methyl-terminated amorphous SiO2 with residual OH (2.8 Si-CH3 and 1.4 OH per nm²), a model of SiOCH, reaction O-[C3H9Si]* + Ni(dmap)2 → O-Ni(dmap)* + [C3H9Si]dmap (Ni(dmap)2 = bis(1-dimethylamino-2-propoxo)nickel) at a full inhibitor layer of (dimethylamino)trimethylsilane (bound by SiMe3(NMe2) + H* → SiC3H9* + C2H7N; 0.7 per nm²), 1.45 nm² surface unit cell, gas-phase pressure of 10 Pa; transition-state theory on r2SCAN+rVV10 (remark: not checked against measurements; an unconfirmed saddle; one patch of a glass that a learned potential made; the separated products may be too high; the slab may have a lower form; with estimated vibrations); log10 of the net rate per site in s⁻¹, ignoring competing reactions (150 °C): -17.9; log10 of the net rate per site in s⁻¹, ignoring competing reactions (250 °C): -14.7; log10 of the net rate per site in s⁻¹, ignoring competing reactions (350 °C): -12.6
a-HfO2 surface covered with fluorine at 6.7 atoms/nm², reaction F* + HfCl4 → Cl* + HfFCl3 at a full inhibitor layer of aniline (bound by aniline → aniline*; 3.3 per nm²), 1.19 nm² surface unit cell, gas-phase pressure of 10 Pa; transition-state theory on optB88-vdW//r2SCAN+rVV10 (remark: not checked against measurements; from a constrained structure, not a true saddle; one patch of a glass that a learned potential made; the slab has a lower form; the top may be a constrained point on the way into the layer; with estimated vibrations); log10 of the net rate per site in s⁻¹, ignoring competing reactions (150 °C): -1.2; log10 of the net rate per site in s⁻¹, ignoring competing reactions (250 °C): -1.2; log10 of the net rate per site in s⁻¹, ignoring competing reactions (350 °C): -1.1
clean (100)-oriented TiN surface, reaction C3H7O* + H2 → iPrOH + H* at a full inhibitor layer of isopropanol (bound by iPrOH → C3H7O* + ½ H2; 5.0 per nm²), 1.78 nm² surface unit cell, gas-phase pressure of 10 Pa; transition-state theory on rev-vdW-DF2//r2SCAN+rVV10 (remark: r2SCAN+rVV10 missed its lab check on layers' densities and losses; the reference surface relaxed to a lower form); log10 of the net rate per site in s⁻¹, ignoring competing reactions (150 °C): -10.3; log10 of the net rate per site in s⁻¹, ignoring competing reactions (250 °C): -6.8; log10 of the net rate per site in s⁻¹, ignoring competing reactions (350 °C): -4.5; log10 of the net rate per site in s⁻¹, ignoring competing reactions (450 °C): -3.1
clean W(110) surface, reaction [C4H9S]* + HfCpCl3 → Cl* + [C4H9S]Hf(C5H5)Cl2 (HfCpCl3 = trichloro(cyclopentadienyl)hafnium) at a full inhibitor layer of butanethiol (bound by BuSH → C4H9S* + ½ H2; 6.1 per nm²), 1.48 nm² surface unit cell, gas-phase pressure of 10 Pa; transition-state theory on r2SCAN+rVV10 (remark: not checked against measurements; an inhibitor lifts off the surface, over an unknown barrier; from a constrained structure, not a true saddle; includes a rearrangement of the surface; the final products' energy is unknown; the top may be a constrained point on the way into the layer; with estimated vibrations); log10 of the net rate per site in s⁻¹, ignoring competing reactions (150 °C): -34.6; log10 of the net rate per site in s⁻¹, ignoring competing reactions (250 °C): -28.3; log10 of the net rate per site in s⁻¹, ignoring competing reactions (350 °C): -24.0
clean Ru(0001) surface, reaction HfCp2Me2 → C12H15Hf* + H* (by C-H scission; HfCp2Me2 = bis(cyclopentadienyl)dimethylhafnium) at a full inhibitor layer of acetylacetone (enol) (bound by Hacac → C5H7O2* + ½ H2; 2.5 per nm²), less one molecule per cell,, 1.57 nm² surface unit cell, gas-phase pressure of 10 Pa; transition-state theory on rev-vdW-DF2//r2SCAN+rVV10 (remark: not checked against measurements; assumes that the H is carried off; with estimated vibrations); log10 of the net rate per site in s⁻¹, ignoring competing reactions (150 °C): 0.2; log10 of the net rate per site in s⁻¹, ignoring competing reactions (250 °C): -0.5; log10 of the net rate per site in s⁻¹, ignoring competing reactions (350 °C): -1.0
clean Cu(110) surface, reaction MoCl5 → MoCl4* + Cl*, 1.08 nm² surface unit cell, gas-phase pressure of 10 Pa; transition-state theory on r2SCAN+rVV10 (remark: this method missed its lab check on sticking probabilities; the saddle may be that of another motion); log10 of the net rate per site in s⁻¹, ignoring competing reactions (150 °C): 4.2; log10 of the net rate per site in s⁻¹, ignoring competing reactions (250 °C): 4.1; log10 of the net rate per site in s⁻¹, ignoring competing reactions (350 °C): 4.1; log10 of the net rate per site in s⁻¹, ignoring competing reactions (450 °C): 4.1